First-principles data

[RPBE//rev-vdW-DF2] the reaction Ru(Me-amd)2(CO)2* + O* → Ru(CH3NC(CH2)NCH3)(Me-amd)(CO)2* + OH* on Ru(10-11), Me-amd: N,N'-dimethylacetamidinate (remark: this method puts whole depositions too far uphill): reaction energy relative to isolated adsorbed species, without coadsorbate interactions = 0.50 eV
[optB88-vdW//rev-vdW-DF2] the reaction MoF5* + BH2* → MoF4* + BH2F* on Mo(110) (remark: this method puts whole depositions too far uphill): reaction energy relative to isolated adsorbed species, without coadsorbate interactions = -0.35 eV
[optB88-vdW//r2SCAN+rVV10] amorphous SiO2 surface with an OH density of 4.1 nm⁻², reaction O-H* + HfCl4 → O-HfCl3* + HCl at a full inhibitor layer of trimethoxy(propyl)silane (bound by Si(nPr)(OMe)3 + H* → SiC5H13O2* + CH4O; 2.8 per nm²), less one molecule per cell,, surface cell area 1.45 nm² (remark: not checked against measurements; one patch of a glass that a learned potential made; the separated products may be too high; the slab has a lower form): net reaction energy with reactants and products at infinite separation = -0.93 eV